Ni4Pd3In3 [P2/m]
functional: PBEsol
elastic-constant Debye temperature T_D: 258.0 K

SrPdIrAl5 [No. 44]
functional: PBEsol
elastic-constant Debye temperature T_D: 334.9 K

Sr3Si2O7 [No. 139]
functional: SevenNet-0 (machine-learned potential)
elastic-constant Debye temperature T_D: 593.6 K

Sc5Si4 [No. 12]
functional: r2SCAN
elastic-constant Debye temperature T_D: 555.6 K

HfS [No. 194]
functional: PBEsol
elastic-constant Debye temperature T_D: 405.5 K

AlMo [No. 12]
functional: HSE06
elastic-constant Debye temperature T_D: 480.8 K

MnRh2Si [No. 225]
functional: r2SCAN
elastic-constant Debye temperature T_D: 402.2 K

K4ThSe4 [C2/m]
functional: PBEsol
elastic-constant Debye temperature T_D: 163.7 K

Sn2NiF6 [P-3], spins ferromagnetic
functional: rVV10
elastic-constant Debye temperature T_D: 280.1 K

CaYIr2Ga [Imm2]
functional: r2SCAN
elastic-constant Debye temperature T_D: 264.9 K

Ti2InN [No. 166]
functional: r2SCAN
elastic-constant Debye temperature T_D: 487.0 K

Ta2Nb2Ru5 [No. 71]
functional: r2SCAN
elastic-constant Debye temperature T_D: 366.1 K

CrCuNi2 [No. 22]
functional: MACE-MPA-0 (machine-learned potential)
elastic-constant Debye temperature T_D: 464.9 K

Ni3Au3Ga2 [No. 47]
functional: HSE06
elastic-constant Debye temperature T_D: 240.3 K

Ta2Re4Mo [No. 12]
functional: r2SCAN
elastic-constant Debye temperature T_D: 382.2 K

PdAuSb2 [No. 164], under 2 GPa
functional: WC
elastic-constant Debye temperature T_D: 169.2 K

SrCu2S2 [No. 139]
functional: r2SCAN
elastic-constant Debye temperature T_D: 302.0 K

CdHg2Zn2Se5 [No. 160], 12% unlike-species pairs, R3m ordering
functional: PET-MAD-S 1.6+D3(BJ) (machine-learned potential)
elastic-constant Debye temperature T_D: 186.0 K

Ti2ScN [No. 166]
functional: r2SCAN
elastic-constant Debye temperature T_D: 509.1 K

Sr3NbN3 [Cmcm]
functional: PBEsol
elastic-constant Debye temperature T_D: 346.4 K

Ba6Mo2N6O [No. 148]
functional: PBEsol
elastic-constant Debye temperature T_D: 248.6 K

TlSbF6 [No. 166], initial symmetry C2/m
functional: HSE06
elastic-constant Debye temperature T_D: 131.7 K

RuCuAl2 [No. 123]
functional: PBEsol
elastic-constant Debye temperature T_D: 509.3 K

Cd3Sn2Se2Te3 [C2/m]
functional: r2SCAN
elastic-constant Debye temperature T_D: 198.1 K